r2SCAN+rVV10 predicts that Bi (01-12) on a 4H SiC (11-20) substrate has a minimum interfacial distance of 2.30 Å and an interfacial dipole of -1.01 eV.
r2SCAN+rVV10 predicts that Ni3Si (100) on a Te (10-10) substrate (remark: this method failed a lab check: work of separation) has a work of separation of 3.25 J/m2.
r2SCAN+rVV10 gives Te (10-10) on an InSe (0001) (P6_3/mmc) substrate a work of separation of 0.24 J/m2, a minimum interfacial distance of 3.49 Å and an interfacial dipole of -0.10 eV.
r2SCAN+rVV10 predicts that AlAs (110) on a Ba3As14 (010) substrate has a work of separation of 0.52 J/m2, a minimum interfacial distance of 2.42 Å and an interfacial dipole of -0.10 eV.
r2SCAN+rVV10 with HSE06 band edges predicts that I4/mcm TiSb2(112) on Pna21 MgSiN2(010) (remark: this method failed a lab check: a barrier's change between two metals on one substrate) has a Schottky barrier to the conduction band of 2.81 eV and a Schottky barrier to the valence band of 2.78 eV.
r²SCAN predicts that amorphous SiO2/largely crystalline HfO2 with an oxide layer of 75% Dy and 25% Ta (remark: a learned potential made the glass) has a gate threshold voltage shift of -0.302 V, a thickness gain of 2.724 Å and an energy per cation relative to the crystalline oxide of -0.086 eV.
r2SCAN+rVV10 gives TaN (10-11) (P-62m) on a ZrSe3 (001) substrate a minimum interfacial distance of 2.59 Å and an interfacial dipole of -0.80 eV.
HSE06 + spin-orbit coupling predicts that the interface of Si0.5Ge0.5 with Si0.90625Sn0.09375, pseudomorphic on Si0.5Ge0.5(001) has a conduction band discontinuity ΔEc (positive if higher in Si0.90625Sn0.09375) of -0.250 eV, a valence band discontinuity ΔEv (positive if higher in Si0.5Ge0.5) of 0.121 eV, a calculated Eg(Si0.5Ge0.5) of 0.968 eV and a calculated Eg(Si0.90625Sn0.09375) of 0.839 eV.
r2SCAN+rVV10 predicts that ScSi (010) on an InGaAs2 (100) [zincblende (110)] substrate has a minimum interfacial distance of 2.59 Å and an interfacial dipole of -1.66 eV.
r²SCAN predicts that a film of MoPt2Si3 on Si (001) has an areal energy density of the interface of 0.35 J/m2.
r2SCAN+rVV10 with HSE06 band edges gives the MgAg (110)/Nb2O5 (001) contact (remark: this method failed a lab check: a barrier's change between two metals on one substrate) a Schottky barrier to the conduction band of 0.26 eV and a Schottky barrier to the valence band of 3.84 eV.
a dielectric-dependent hybrid + spin-orbit coupling predicts that the interface of KTaO3 with Ba0.5Ca0.5SnO3, pseudomorphic on SrZr0.5Sn0.5O3(001) has a valence band discontinuity ΔEv (positive if higher in KTaO3) of 0.548 eV, a calculated Eg(KTaO3) of 3.592 eV and a calculated Eg(Ba0.5Ca0.5SnO3) of 3.885 eV.
HSE06 + spin-orbit coupling predicts that In0.0625Ga0.9375As0.75Sb0.25/In0.25Ga0.75As0.625Sb0.375 on InP(001) has a conduction band discontinuity ΔEc (positive if higher in In0.25Ga0.75As0.625Sb0.375) of 0.020 eV, a valence band discontinuity ΔEv (positive if higher in In0.0625Ga0.9375As0.75Sb0.25) of -0.106 eV, a calculated Eg(In0.0625Ga0.9375As0.75Sb0.25) of 0.582 eV and a calculated Eg(In0.25Ga0.75As0.625Sb0.375) of 0.496 eV.
r2SCAN+rVV10 predicts that SiSe2 (110) on an AgScO2 (11-20) substrate has a work of separation of 0.36 J/m2, a minimum interfacial distance of 2.82 Å and an interfacial dipole of -0.32 eV.
HSE06 + spin-orbit coupling gives the interface of MgS0.5Se0.5 with Hg0.125Mg0.875Se, pseudomorphic on InP(001) a conduction band discontinuity ΔEc (positive if higher in Hg0.125Mg0.875Se) of -0.682 eV, a valence band discontinuity ΔEv (positive if higher in MgS0.5Se0.5) of -0.476 eV, a calculated Eg(MgS0.5Se0.5) of 3.788 eV and a calculated Eg(Hg0.125Mg0.875Se) of 2.630 eV.
r2SCAN with HSE06 band edges predicts that a film of Er on In2AsP (001) (remark: this method failed a lab check: a barrier's change between two contacts on one III–V crystal; this method failed a lab check: a barrier's change between two nitrides or other such compounds on Si or Ge; 4f levels left out) has a Schottky barrier to the conduction band of -0.51 eV and a Schottky barrier to the valence band of 1.26 eV.
r2SCAN+rVV10 gives P4/nmm SnO(001) on Cc Ga2Se3(010) a work of separation of 0.46 J/m2, a minimum interfacial distance of 2.66 Å and an interfacial dipole of -0.58 eV.
r²SCAN predicts that interfacial Sb_Si in the graded model of SiO2 on Si(001) (1.69 × 10¹⁴ atoms per square centimeter) (remark: a nearly equal site gives another shift; includes band bending; an idealized interface; this method failed its lab check) has an upward shift of the SiO2 band edges relative to silicon caused by the dopant of -0.55 eV.
r2SCAN with HSE06 band edges predicts that a film of PdIn on 3C-SiC (110) (remark: this method failed its lab check) has a Schottky barrier to the conduction band of 0.87 eV and a Schottky barrier to the valence band of 1.35 eV.
r²SCAN predicts that Sc3In on O-terminated diamond(111) has an areal energy density of the interface of -6.77 J/m2.
HSE06 + spin-orbit coupling predicts that the interface of Si0.03125Ge0.96875 with Si0.375Ge0.625, pseudomorphic on Si0.03125Ge0.96875(001) has a conduction band discontinuity ΔEc (positive if higher in Si0.375Ge0.625) of -0.210 eV, a valence band discontinuity ΔEv (positive if higher in Si0.03125Ge0.96875) of 0.203 eV, a calculated Eg(Si0.03125Ge0.96875) of 0.746 eV and a calculated Eg(Si0.375Ge0.625) of 0.740 eV.
r²SCAN predicts that C_Si substitutional impurity at the CoSi2(001)∥Si(001) interface, half-monolayer Co structure (0.84 × 10¹⁴ atoms per square centimeter) (remark: another sort of site lies lower; the contact is strongly strained; an idealized interface; this method failed its lab check) has a segregation energy from bulk Si of -0.10 eV and an energy of segregation to the interface from within CoSi2 of -2.26 eV.
r2SCAN+rVV10 with HSE06 band edges predicts that the Hf5Al3N (10-10)/CoCr2O4 (110) contact (remark: this method failed a lab check: a barrier's change between two metals on one substrate) has a Schottky barrier to the conduction band of 1.41 eV and a Schottky barrier to the valence band of 2.45 eV.
r2SCAN+rVV10 with HSE06 band edges predicts that the GeS (100)/CuInSe2 (110) heterointerface has a valence band discontinuity ΔEv (positive if higher in GeS) of -0.06 eV and a conduction band discontinuity ΔEc (positive if higher in GeS) of 0.88 eV.
r2SCAN with hybrid band edges gives a Hf0.9Be0.1O1.9 gate dielectric on GaN (remark: a learned potential made the glass) a hole barrier height of 1.084 eV.
r2SCAN+rVV10 predicts that LiGaO2 (010) (β-NaFeO2 type) covered by Co (0001) (remark: this method failed a lab check: a work of adhesion's change between two substrates) has a work of separation of 1.60 J/m2, a Wad (capped at 2γ_metal) of 1.60 J/m2 and a Young–Dupré contact angle of 112 °.
r2SCAN+rVV10 predicts that HfB12 (110) on a Mg3P2O8 (011) substrate has a minimum interfacial distance of 2.05 Å and an interfacial dipole of -0.51 eV.
r2SCAN+rVV10 with dielectric-dependent hybrid r2SCAN band edges gives the ZnTe (110)/CuInSe2 (110) heterointerface a valence band discontinuity ΔEv (positive if higher in ZnTe) of -0.07 eV.
r2SCAN+rVV10 with HSE06 band edges gives a TiS2 contact to ML HfS2 (remark: this method failed a lab check: a barrier's change between two contacts, against spectra) a Schottky barrier to the conduction band of 0.935 eV and a Schottky barrier to the valence band of 1.119 eV.
r2SCAN+rVV10 with HSE06 band edges gives the PbSe (100)/AlF3 (01-12) heterointerface a valence band discontinuity ΔEv (positive if higher in PbSe) of 8.98 eV.
r2SCAN+rVV10 with HSE06 band edges gives the ScPt3 (100)/La2O2Te (102) contact (remark: this method failed a lab check: a barrier's change between two metals on one substrate) a Schottky barrier to the conduction band of 1.82 eV and a Schottky barrier to the valence band of 0.80 eV.
r2SCAN+rVV10 with HSE06 band edges predicts that the Cu2SnTe3 (010)/BaHfN2 (001) contact (remark: this method failed a lab check: a barrier's change between two metals on one substrate) has a Schottky barrier to the conduction band of 1.36 eV and a Schottky barrier to the valence band of 0.78 eV.